Simulation summary

With r²SCAN+rVV10, we obtain for the removal of one surface atom as CH4(g) on initially bare 4H-SiC(11-20) after adsorption of 29.8 H per nm² (1.07 nm² cell) (remark: not checked against measurements; a rebuilt layer, which a real surface needn't reach; an upper bound) a removal energy (at the easiest site found, with any ligands taken from the surface) of 2.31 eV.
Calculations on the breaking of the Si-O bond in a cluster model of SiO2, Si(OH)F2-OSiH3, on reaction with H3PO4 in the aqueous phase (no further explicit waters, etchant at 1 mol/L, associative path) with DLPNO-CCSD(T)/CBS//B3LYP-D4 plus ωB97M-V/SMD solvation (remark: this method missed its lab check; the change with temperature is unreliable) yield a log10 of the Eyring rate per bond in s⁻¹ (80 °C, 1 mol/L of etchant) of 2.1 and a log10 of the Eyring rate per bond in s⁻¹ (160 °C, 1 mol/L of etchant) of 2.4.
With B3LYP-D4/C-PCM, we obtain for the second transition state for Si–O bond cleavage in Si(OH)F2-OSiH3 (SiO2 cluster model) by H3PO4 in aqueous solution (no further explicit waters, etchant at 1 mol/L, associative path; at this point: H transfer) a Si-O distance (bond to the leaving group) of 1.803 Å and a magnitude of the imaginary frequency of 567 cm-1.
With HSE06 on r²SCAN geometries, we obtain for an O atom (bonded to 3 In and 1 Ga; 3.45 Å from the defect) at interstitial H (charge -1; as a hydroxyl; nearest metals Ga at 2.4 Å, In at 2.8 Å, Ga at 2.9 Å, Ga at 3.1 Å and Ga at 3.4 Å) in amorphous In-Ga oxide (In:Ga = 1:2) (remark: such values missed their lab check; a learned potential made the glass; metals trap two of the electrons, and in HSE06 such forms are almost never as stable as charge +1; the sign means little, as η is near 1) a quadrupole coupling C_Q of ¹⁷O of 2.16 MHz.
Calculations on Ge on Hf's site near the interface of monoclinic HfO2(001) on amorphous SiO2 (0.5 Å into the monoclinic HfO2 from interface 2, at a site bonded to 7 O) with HSE06 (remark: one site in one model; shallow levels aren't counted) yield a stable charge with the Fermi level at the VBM of monoclinic HfO2 of 2 e and a stable charge with the Fermi level at the CBM of monoclinic HfO2 of -2 e.
With ωB97M-V/C-PCM//B3LYP-D4, we obtain for the aqueous cleavage of the Si-N bond of Si(NH2)2F-N(SiH3)2 (a cluster model of silicon nitride) by HO2⁻ (keeping its O-O bond) (3 further explicit waters, etchant at 1 mol/L, associative path) (remark: this method missed its lab check) a Gibbs energy of the third intermediate relative to the separated reactants (adduct, 25 °C) of -31.8 kJ/mol, a Gibbs energy of the fourth transition state relative to the separated reactants (H transfer, 25 °C) of -11.4 kJ/mol, a Gibbs energy of the fourth intermediate relative to the separated reactants (adduct, 25 °C) of -14.4 kJ/mol, a Gibbs energy of the fifth transition state relative to the separated reactants (Si-N breaks and H transfer, 25 °C) of 48.9 kJ/mol and a Gibbs energy of the product complex relative to the separated reactants (25 °C) of -28.6 kJ/mol.
Calculations on a loss peak (mostly the antisymmetric stretch of H bonded to Mo and Si; the higher in wavenumber of 2 such) in the infrared difference spectrum (after less before, reacting groups only, field normal to the surface, 20 cm-1 line width) of the step SiH2Cl* → SiH2* + Cl* (earlier: SiH2Cl2 dissociates at its bond to Cl) on uncovered (110) face of molybdenum (1.1 nm² cell) with r²SCAN+rVV10 (remark: such values missed their lab check in r2SCAN+rVV10; the product may have lower forms) yield a harmonic wavenumber of 1178 cm-1.
With r²SCAN on r²SCAN+rVV10 geometries, we obtain for a free-standing (-111) film of 6 cation layers cut from monoclinic (P21/c) ZrO2 (with 2 H2O taken up on each face, doped with 1 Ti for Zr per 44 Å² cell, dopants in the middle layers) (remark: not checked against measurements; sensitive to the arrangement of H) a magnitude of the change on doping in the vacuum-level step of 0.07 eV.
With r2SCAN, we obtain for a Ga atom (bonded to 4 O; 2.43 Å from the defect) at an O vacancy holding two H (charge +2; as one H on metal and a hydroxyl; the missing O was bonded to 3 Ga; nearest metals Ga at 1.8 Å, Ga at 1.9 Å, Ga at 2.3 Å, Ga at 3.0 Å and Ga at 3.7 Å) in amorphous-phase Ga2O3 (remark: such values missed their lab check; a learned potential made the glass) a quadrupole coupling C_Q of ⁷¹Ga of -19.8 MHz and a field-gradient asymmetry η of 0.75.
Calculations on the band of the umbrella of CH3 bonded to O (3 modes per cell) at the reacting site after the step Si-H* + Hf(OMe)4 → Si-Hf(OMe)3* + MeOH on H-terminated Si(100)-(2×1) (one H per dimer atom) (1.2 nm² cell) with PBEsol (remark: the product may have lower forms) yield a harmonic wavenumber (intensity-weighted mean) of 1406 cm-1.
Calculations on a nitrogen dopant on an oxygen site paired with a titanium dopant on a magnesium site in MgO [Fm-3m, cubic] (charge 0, spin 1/2, about C4v symmetry, nucleus: Ti with 1 N at 1.89 Å and 5 O at 2.13 to 2.20 Å, part of the defect and with the most spin) with HSE06 (remark: transition-metal guests' couplings missed their lab check; much of the isotropic part may be the PAW potential's error; the orbital term is left out, and may be large) yield an isotropic ⁴⁷Ti hyperfine coupling a of 49.4 MHz.
With HSE06 (relaxed in HSE06), we obtain for hydrogen interstitial defect in a-In-Hf-O, In/Hf = 5/1 (mean over sites) (remark: a learned potential made the glass; not checked against measurements; leaves out levels buried in the valence band, so may be too shallow; some of its traps are shallow in r2SCAN, and may ionise in a larger cell) a filled Kohn-Sham defect level relative to the conduction band minimum (charge -1, as a hydroxyl beside two trapped electrons) of -1.04 eV.
With DD-PBE0 on HSE06 geometries, we obtain for a cobalt dopant on a titanium site in tetragonal TiSrO3 [I4/mcm, tetragonal] (charge 0, spin 1/2, about C1 symmetry, nucleus: Ti with 6 O at 1.89 to 2.04 Å, 3.89 Å from the atom with the most spin) (remark: some of the distortion may be the host's own) a net spin on the atom (in its Voronoi cell) of -0.002 electrons.
With a collision-limit estimate on ωB97M(2)//PBE0-D3(BJ), we obtain for the gas-phase reaction Ir(C5Me5)(cod) → Ir(C5Me5) + cod (cod: 1,5-cyclooctadiene) (remark: not checked against measurements) a log10 of an upper bound on the high-pressure rate constant in s⁻¹ (200 °C) of -36.9, a log10 of an upper bound on the high-pressure rate constant in s⁻¹ (300 °C) of -26.8 and a log10 of an upper bound on the high-pressure rate constant in s⁻¹ (400 °C) of -19.7.
Calculations on an excess Ni atom in non-crystalline ZrSiO4 (charge 0, mean over cells) with r²SCAN+rVV10 on r²SCAN geometries (remark: not checked against measurements; a learned potential made the glass) yield a barrier to migrate 10 Å from its lowest site of 1.86 eV.
With r²SCAN+rVV10, we obtain for the reaction Si-O + H2 → Si-H + H-O of one molecule with one Si-O bond in regular-density glassy SiO2 (structure created by bond switching) (at one 1.62 Å bond picked for a low transition state, with the attacked Si bonded to 4 O, and the leaving O to 2 Si at an angle of 122° to the bond) (remark: this method missed its lab check on reaction energies; the glass is a bond-switching model; the attacked bond doesn't fully break) a free energy of reaction (each gas at 1 bar, 25 °C) of 1.58 eV, a free energy of reaction (each gas at 1 bar, 400 °C) of 2.08 eV and a free energy of reaction (each gas at 1 bar, 900 °C) of 2.74 eV.